First-principles data

We ran ωB97M-V/SMD//B3LYP-D4 on the aqueous cleavage of the Hf-O bond of Hf(OSiH3)2(OH)-OSiH3 (a cluster model of a silicate of Hf) by water (3 further explicit waters, in pure water, hydrolysis) (remark: this method missed its lab check; the metal has fewer neighbors than in many solids, so may react far more easily than its film; the metal may hold too few waters; ωB97M-V's barriers on metals are below measured ones; forms with a further bridge, which can be much lower, were left out) and found that its gas-phase electronic contribution to the activation free energy at 25 °C is 42.8 kJ/mol, its continuum solvation correction ΔΔG_solv to the free-energy barrier at 25 °C is 13.9 kJ/mol, its ΔZPVE term in ΔG‡ (25 °C) is -1.2 kJ/mol, its thermal correction to ΔH‡ at 25 °C (ZPE not included) is -3.9 kJ/mol and its entropy term (-TΔS) of the free energy barrier at 25 °C is 8.5 kJ/mol.
When N at an O vacancy near the interface of amorphous Al2O3 with ZnO(11-20) (0.5 Å into the amorphous Al2O3 from interface 1) is calculated with HISS (remark: one site in one model; a lower structure may be missing; includes a wider rearrangement of the stack; not checked against measurements), the passivation reaction energy Er (products minus reactants) using N2 molecules as the reference, with the Fermi level halfway between the ZnO band edges is 3.13 eV and the passivation energy ΔE_pass with NH3 as precursor and 3/2 H2 as by-product (negative = exothermic), EF at midgap of ZnO is 4.36 eV.
We ran r2SCAN on HSE06 geometries on the Cl_O–Y_Al pair in α-alumina in R-3c (charge +2, spin 1/2, about C1 symmetry, nucleus: O with 3 Al at 1.87 to 2.00 Å, with the most spin) (remark: in a test radical the isotropic part was over 25% off the all-electron value) and found that its ¹⁷O isotropic hyperfine coupling constant is -77.9 MHz and its ¹⁷O anisotropic hfi parameter (A∥ − a)/2 is -95.3 MHz.
We ran ωB97M-V//ωB97X-D3(BJ) on the gas-phase dissociation W(C2Me2)(CO)5⁺ → W(C2Me2)(CO)4 + CO⁺ (C2Me2: 2-butyne) (remark: not checked against measurements) and found that its dissociation energy D_0 is 8.00 eV.
We ran r2SCAN on HSE06 geometries on Y_Hf in hafnium oxide in Pca2_1 (charge +1, spin 1, about C1 symmetry, nucleus: O with 2 Hf at 2.11 to 2.14 Å, 1 O at 2.32 Å and 1 Y at 2.37 Å, 4.39 Å from the atom with the most spin) (remark: a lower, rearranged state exists; the defect's images may have set the spin's place; the electron may be partly the host's own) and found that its electric quadrupole interaction constant eQV_zz/h of O-17 is -8.14 MHz and its net unpaired spin inside the atomic Voronoi polyhedron is 0.509 electrons.
We ran ωB97M-V/C-PCM//B3LYP-D4 on Ga-As bond oxidation in an aqueous medium with H2O2 as the oxidizing agent (GaAs represented by a Ga(OH)2(H2O)-AsH2 cluster) (1 further explicit water, etchant at 1 mol/L, a third alternative to the lowest path found, one-step oxidation) (remark: this method missed its lab check; a closed shell was kept, though an open one is lower; the metal has fewer neighbors than in many solids, so may react far more easily than its film; the metal may hold too few waters; ωB97M-V's barriers on metals are below measured ones) and found that its activation free energy at 25 °C (largest rise from the reactants or any earlier minimum) is 137.1 kJ/mol.
We ran r2SCAN+rVV10 on the reaction Si-O + H2S → Si-SH + H-O of one molecule with one Si-O bond in Si36O75H6 model of amorphous SiO2 with a 1:6 OH-to-Si ratio (lowest found in a search over such bonds) (remark: barely checked against measurements; the glass is a bond-switching model; probably about 0.2 eV too low, to judge by coupled cluster on molecules) and found that its saddle-point energy (isolated molecule + pristine glass taken as zero) is 0.95 eV.
When the reaction O-Mn(iPr-amd)* + NH3 → O-Mn(NH2)* + HiPr-amd (co-reactant's ligand exchange; following O-H* + Mn(iPr-amd)2 → O-Mn(iPr-amd)* + HiPr-amd; the grafted Mn is bonded to one O and one OH of the surface; iPr-amd = N,N'-diisopropylacetamidinato) on silanol-terminated SiO2(101) in the α-cristobalite structure, αOH = 4.9 OH/nm² (single silanols only) (1.63 nm² cell) is calculated with HSE06-D3(BJ)//r2SCAN+rVV10 (remark: not checked against measurements; includes a rearrangement after desorption; other bonds change too), the desorption energy E_des (gaseous product) is -0.05 eV.
When TaI5(ads) → TaI4(ads) + I(ads) on Al-terminated Al3Ta(110), CH3-precovered at 7.2 nm⁻² (1.4 nm² cell) is calculated with harmonic transition-state theory on rev-vdW-DF2 (remark: this method missed its lab check on clean surfaces' barriers; the layer has a lower arrangement that the search missed; the layer rearranges into a higher form than its reference, and a lower one may exist; only an estimate, as no saddle converged; may be too fast, as any rise to the separated fragments isn't counted), the log10 of the forward rate constant in s⁻¹ at 200 °C is 10.5, the log10 of the forward rate constant in s⁻¹ at 300 °C is 10.9 and the log10 of the forward rate constant in s⁻¹ at 400 °C is 11.2.
When an In atom (neighbours O at 2.10, 2.20, 2.20, 2.20 and 2.39 Å; H at 1.89 Å; nearest metal In at 3.04 Å; 1.89 Å from the defect) at an O vacancy holding one H (charge +1; as H on metal; the missing O was bonded to 3 In and 1 Ga; nearest metals In at 2.1 Å, In at 2.1 Å, Ga at 2.4 Å, In at 2.6 Å and In at 3.6 Å) in amorphous indium gallium oxide with an atomic In:Ga ratio of 3:1 is calculated with r2SCAN (remark: such values missed their lab check, which had only other elements; a learned potential made the glass), the ¹¹⁵In quadrupolar coupling constant C_Q is -87 MHz and the asymmetry parameter of the nuclear quadrupole interaction is 0.42.
We ran HSE06 + a hydrogenic model with r2SCAN's band mass on interstitial Si in rhombohedral Bi2Se3 in R-3m (remark: a lower state may be missing; spin-orbit coupling matters here, and is left out; this method missed its lab check) and found that its transition level ε(2+/1+) measured from the VBM is 0.84 eV, its transition level ε(2+/1+) measured down from the CBM is 0.00 eV, its transition level ε(1+/0) measured from the VBM is 0.84 eV and its transition level ε(1+/0) measured down from the CBM is 0.00 eV.
We ran r2SCAN on interstitial O near the interface of HfO2 on Si(001) (0.7 Å into the Si from interface 1, the upper (001) face of Si against HfO2, bonded to 2 Si at charge 0, bonded to 1 Hf + 2 Si at charge -2) (remark: one site in one model; one charge is only metastable; not converged with the cell's size; the same calculation in HSE06 missed its lab check) and found that its 0/-1 trap level above the silicon valence band edge is 2.07 eV.